{"compound": "V3Ir", "space_group": "Fm-3m", "system": "(110)-oriented surface, 8.4 Å thick", "method": "r²SCAN", "DOS near E_F (about ±0.2 eV) [states/eV per atom]": 0.853}
{"compound": "FeCo3Ni12", "space_group": "Amm2", "method": "r²SCAN", "net magnetic moment μ [μ_B/atom]": 1.10}
{"compound": "Y4Au5In", "space_group": "P4/mmm", "system": "neutral Y on the Au site (Y_Au) (next to 6 Au and 8 Y), supercell of 40 atoms", "method": "vdW-DF", "remark": "doubtful: the average over energy may be far from the value at the Fermi level itself, and can even change the other way", "DOS near E_F (about ±0.4 eV) [states/eV per atom]": 0.710}
{"compound": "Zr2GaSb3", "space_group": "P-4m2", "system": "neutral Ga on the Zr site (Ga_Zr), supercell of 24 atoms", "method": "r²SCAN", "mean outward relaxation of the nearest neighbours around the defect [angstrom]": 0.050, "maximum host-atom displacement [angstrom]": 0.188}
{"compound": "Os3O6BrCl5", "space_group": "Fmm2", "method": "rev-vdW-DF2", "remark": "doubtful: it relaxed to a cell whose proportions differ from the given one's by over 8%", "cell volume per atom [Å³/atom]": 19.4}
{"compound": "Ir", "space_group": "P6_3/mmc", "system": "(0001)-oriented surface, 6.6 Å thick", "method": "HSE", "calculated band-gap energy [eV]": 0.00, "experiment": "bulk Ir (phase not stated): band gap = 0 eV (metallic, no gap)"}
{"compound": "Ag2GeSbS4", "space_group": "Pmn2_1", "system": "(010)-oriented surface, 12.0 Å thick", "method": "r²SCAN", "average distance from each atom to its closest neighbor [angstrom]": 2.414, "slab thickness between the outermost nuclei [angstrom]": 9.854, "shortest interatomic distance [angstrom]": 2.295}
{"compound": "Mg4Bi2N", "space_group": "I4/mmm", "system": "(100)-oriented surface, 8.7 Å thick", "method": "GGA-PBEsol", "DOS near E_F (about ±0.2 eV) [states/eV per atom]": 0.328}
{"compound": "TiV2", "space_group": "Fd-3m", "system": "neutral V vacancy, 24-atom cell", "method": "r2SCAN+rVV10", "DOS near E_F (about ±0.4 eV) [states/eV per atom]": 1.510}
{"compound": "LaPt3Sn", "space_group": "P4mm", "system": "neutral La vacancy (V_La), supercell of 30 atoms", "method": "r2SCAN+SOC", "DOS near E_F (about ±0.4 eV) [states/eV per atom]": 0.400}
{"compound": "TaPt6Al", "space_group": "P4/mmm", "system": "Ge substituting for Al, 1 in 4", "method": "GGA-PBEsol", "DOS near E_F (about ±0.4 eV) [states/eV per atom]": 0.393}
{"compound": "TaWSi", "space_group": "Pnma", "method": "r2SCAN+SOC", "DOS near E_F (about ±0.4 eV) [states/eV per atom]": 0.559}